DFT results

crystal	case	method	remark	result
adsorbed HCO on Mo(110) with preadsorbed F at 7.1 atoms/nm²	slab cell with a surface area of 1.12 nm²	RPBE//rev-vdW-DF2	the same calculation in rev-vdW-DF2 missed its lab check on clean surfaces; the layer rearranges into a higher form than its reference, and a lower one may exist	formation energy (against CH4(g), H2O(g) and H2(g)) 1.61 eV; change in adsorption energy from the clean surface (positive if weaker) 0.65 eV
interstitially incorporated O$_2$ molecule in underdense amorphous InGaZnO$_4$ (density 5.53 g cm⁻³)	E$_F$ = E$_{CBM}$, with respect to O$_2$(g), site bordering a void, geometry at charge 0: spin-triplet O$_2$, both O atoms without metal bonds	HISS	a learned potential made the glass; not checked against measurements, and a related check on crystals missed; without dispersion; one site in one model; includes a lasting rearrangement of the glass	formation energy (charge 0) 0.46 eV; formation energy (charge -2) -1.76 eV